{"compound": "glassy Ta2O5-Nb2O5-ZrO2 (30.3 mol% Nb2O5 and 16.5 mol% ZrO2, balance Ta2O5)", "method": "r2SCAN with HSE06's shift", "remark": "a learned potential made the glass", "calculated Tauc gap [eV]": 4.35, "refractive index at a wavelength of 633 nm": 2.168}
{"compound": "glassy K2O/Al2O3-doped SiO2 (18.6 mol% K2O and 5.6 mol% Al2O3)", "method": "r2SCAN with HSE06's shift", "remark": "a learned potential made the glass", "calculated Tauc gap [eV]": 6.26, "refractive index at a wavelength of 633 nm": 1.478}
{"compound": "glassy Si0.66Al0.23B0.11O1.33N0.33", "method": "r2SCAN", "remark": "a learned potential made the glass", "DC dielectric constant": 5.44}
{"compound": "amorphous Co72Ta11Fe10Zr7", "method": "r2SCAN", "remark": "a learned potential made the glass", "volumetric mass density [g/cc]": 9.871, "mean coordination number": 12.5, "average distance between bonded atoms [Å]": 2.615, "energy of formation [eV atom⁻¹]": 0.0220}
{"compound": "glassy Ta2O5-GeO2 (33.3 mol% GeO2, balance Ta2O5)", "method": "r2SCAN with HSE06's shift", "remark": "a learned potential made the glass", "calculated Tauc gap [eV]": 4.72, "refractive index at a wavelength of 633 nm": 2.037}
{"compound": "glassy Te49Ge33S18", "method": "r2SCAN", "remark": "a learned potential made the glass", "DC dielectric constant": 21.6}
{"compound": "amorphous Sb9Te53S38", "method": "r2SCAN+rVV10", "remark": "a learned potential made the glass", "volumetric mass density [g/cc]": 4.770, "modulus of elasticity in tension [GPa]": 18.9, "mean coordination number": 2.24, "average distance between bonded atoms [Å]": 2.594, "energy of formation [eV atom⁻¹]": 0.0681}
{"compound": "glassy Ta2O5-TiO2-PbO (33.3 mol% Ta2O5 and 16 mol% PbO, balance TiO2)", "method": "r2SCAN with HSE06's shift", "remark": "a learned potential made the glass", "calculated Tauc gap [eV]": 4.11, "refractive index at a wavelength of 633 nm": 2.245}
{"compound": "glassy Ge0.3As0.2Sb0.2Te0.3", "method": "r2SCAN with HSE06's shift", "remark": "a learned potential made the glass", "refractive index at a wavelength of 1550 nm": 5.051}
{"compound": "glassy S50Sb34Ge16", "method": "r2SCAN with HSE06's shift", "remark": "a learned potential made the glass; this method failed a lab check: Tauc gap, between like materials", "calculated Tauc gap [eV]": 1.14}
{"compound": "amorphous Mo44B40Ti10W6", "method": "r2SCAN", "remark": "a learned potential made the glass", "volumetric mass density [g/cc]": 8.622, "average distance between bonded atoms [Å]": 2.577, "energy of formation [eV atom⁻¹]": -0.170}
{"compound": "amorphous Ge32S38Te30", "method": "r2SCAN+rVV10", "remark": "a learned potential made the glass", "volumetric mass density [g/cc]": 4.080, "modulus of elasticity in tension [GPa]": 22.0, "mean coordination number": 2.66, "average distance between bonded atoms [Å]": 2.415, "energy of formation [eV atom⁻¹]": -0.142}
{"compound": "glassy Ga2O3/WO3-doped ZnO (11.1 mol% Ga2O3 and 5.6 mol% WO3)", "method": "r2SCAN", "remark": "a learned potential made the glass", "DC dielectric constant": 12.9}
{"compound": "glassy ZrO2-TiO2-La2O3 (43.8 mol% TiO2 and 4.2 mol% La2O3, balance ZrO2)", "method": "r2SCAN", "remark": "a learned potential made the glass", "DC dielectric constant": 26.1}
{"compound": "glassy La2O3-TiO2-ZrO2-Ta2O5 (37 mol% TiO2, 14.8 mol% ZrO2 and 3.7 mol% Ta2O5, balance La2O3)", "method": "r2SCAN with HSE06's shift", "remark": "a learned potential made the glass", "calculated Tauc gap [eV]": 4.81, "refractive index at a wavelength of 633 nm": 2.112}
{"compound": "glassy Al2O3-ZnO-SiO2-B2O3 (32.2 mol% SiO2, 24.8 mol% Al2O3 and 9.4 mol% B2O3, balance ZnO)", "method": "r2SCAN with HSE06's shift", "remark": "a learned potential made the glass", "calculated Tauc gap [eV]": 4.81, "refractive index at a wavelength of 633 nm": 1.655}
{"compound": "amorphous Si42La36Al22 oxide", "method": "HSE06", "remark": "a learned potential made the glass", "calculated E_g including tail states [eV]": 5.69}
{"compound": "glassy N0.5Si0.4C0.1 (mass density 3.084 g cm⁻³)", "method": "r2SCAN with HSE06's shift", "remark": "a learned potential made the glass; this method failed a lab check: refractive index", "refractive index at a wavelength of 633 nm": 2.145}
{"compound": "glassy SiO0.14N1.24", "method": "r2SCAN with HSE06's shift", "remark": "a learned potential made the glass", "calculated Tauc gap [eV]": 4.56, "refractive index at a wavelength of 633 nm": 1.993}
{"compound": "glassy Sb60S21Te19", "method": "r2SCAN with HSE06's shift", "remark": "a learned potential made the glass; this method failed a lab check: Tauc gap, between like materials", "calculated Tauc gap [eV]": 0.452}
{"compound": "glassy Nb2O5-GeO2 (42.5 mol% GeO2, balance Nb2O5)", "method": "r2SCAN with HSE06's shift", "remark": "a learned potential made the glass", "calculated Tauc gap [eV]": 4.35, "refractive index at a wavelength of 633 nm": 1.962}
{"compound": "glassy Hf0.71Zr0.2Y0.09O0.78N0.78", "method": "r2SCAN", "remark": "a learned potential made the glass", "DC dielectric constant": 26.2}
{"compound": "glassy SiO2-Y2O3-Al2O3 (21.4 mol% Y2O3 and 16.6 mol% Al2O3, balance SiO2)", "method": "r2SCAN+rVV10", "remark": "a learned potential made the glass", "volumetric mass density [g/cc]": 3.491, "modulus of elasticity in tension [GPa]": 94.3, "⟨CN_cation⟩": 4.90, "average distance between bonded atoms [Å]": 1.953, "energy of formation [eV atom⁻¹]": -3.30}
{"compound": "glassy Al0.4Si0.4Y0.2O0.68N0.68", "method": "r2SCAN+rVV10", "remark": "a learned potential made the glass", "volumetric mass density [g/cc]": 3.559, "modulus of elasticity in tension [GPa]": 166, "⟨CN_cation⟩": 4.55, "average distance between bonded atoms [Å]": 1.941, "energy of formation [eV atom⁻¹]": -2.27}
{"compound": "glassy Se25.8Te25.8As24Sb13Ge11.5", "method": "HSE06", "remark": "a learned potential made the glass", "calculated bandgap without tail states [eV]": 1.63}
{"compound": "glassy Al2O3-doped HfO2 (9.3 mol% Al2O3)", "method": "r2SCAN with HSE06's shift", "remark": "a learned potential made the glass", "calculated Tauc gap [eV]": 5.51, "refractive index at a wavelength of 633 nm": 2.049}
{"compound": "glassy Se64In20Ge10As6", "method": "r2SCAN", "remark": "a learned potential made the glass", "DC dielectric constant": 14.2}
{"compound": "glassy SiO2-Ga2O3-ZnO-WO3 (28.7 mol% ZnO, 21.8 mol% WO3 and 14.9 mol% Ga2O3, balance SiO2)", "method": "r2SCAN+rVV10", "remark": "a learned potential made the glass", "volumetric mass density [g/cc]": 4.490, "modulus of elasticity in tension [GPa]": 61.2, "⟨CN_cation⟩": 4.35, "average distance between bonded atoms [Å]": 1.817, "energy of formation [eV atom⁻¹]": -2.28}
{"compound": "melt-quenched amorphous Fe51Co29Ta20", "method": "r2SCAN", "remark": "a learned potential made the glass", "volumetric mass density [g/cc]": 10.62, "mean coordination number": 12.7, "average distance between bonded atoms [Å]": 2.639, "energy of formation [eV atom⁻¹]": 0.0736}
{"compound": "glassy S30Se26Ge23Sb21", "method": "r2SCAN", "remark": "a learned potential made the glass", "DC dielectric constant": 15.7}
{"compound": "amorphous Si68Al19Ca13 oxynitride with 40% N", "method": "r2SCAN+rVV10", "remark": "a learned potential made the glass", "volumetric mass density [g/cc]": 2.790, "modulus of elasticity in tension [GPa]": 134, "⟨CN_cation⟩": 4.35, "average distance between bonded atoms [Å]": 1.853, "energy of formation [eV atom⁻¹]": -2.25}
{"compound": "glassy SiO2/Lu2O3/Ta2O5-doped HfO2 (12 mol% SiO2, 6 mol% Lu2O3 and 2.7 mol% Ta2O5)", "method": "r2SCAN", "remark": "a learned potential made the glass", "DC dielectric constant": 17.3}